{"compound": "Si(001)-(2×1)-H surface with the in-plane lattice strained −3.0% from its unstrained value", "system": "reaction PH3(g) + H* → PH2* + H2(g) (exchange with a surface group; the two bonds swap partners) at a surface Si atom, lateral cell area of 2.22 nm²", "method": "RPBE//r2SCAN+rVV10", "remark": "not checked against measurements", "adsorption energy before reaction (negative if bound) [eV]": 0.23, "reaction energy (from the separated reactants to the separated products) [eV]": -0.05, "reaction energy (from the separated reactants to the adsorbed products, before desorption) [eV]": 0.04, "desorption energy of the gaseous product [eV]": -0.08}